Calculated properties

SnGeCr₄Si₂Se₁₂, atomically thin sheet; PET-OMat-S (machine-learned potential); mixing enthalpy ΔH_mix with respect to GeCr₂SiSe₆ and SnCr₂SiSe₆ in the same 2D structure 1.037 meV per atom